First-principles data

crystal  space group  theory  remark  energy of mixing from BN and AlN in the P-6m2 structure [meV/atom]
AlBN2  Amm2  DFT (LDA)  doubtful: the cell and its end members may not have kept one structure  208.6
Al2BN3  Amm2  DFT (r2SCAN)  doubtful: it includes the strain energy of another functional's geometry  118.8
Al5BN6  P-62m  DFT (r2SCAN)  doubtful: it includes the strain energy of another functional's geometry  131.9